Calculated properties

c-Si, Sn at a substitutional site paired with a N interstitial, charge 0, spin 1/2, about Cs symmetry, nucleus: Si with 4 Si at 2.33 to 2.36 Å, 3.75 Å from the atom with the most spin, mean of 2 alike by HSE06 hybrid DFT (remark: sensitive to the k-mesh; the isotropic part lacks core polarization) -> ²⁹Si a_iso -23.6 MHz, axial component b of the ²⁹Si hyperfine tensor (A∥ = a + 2b) -3.17 MHz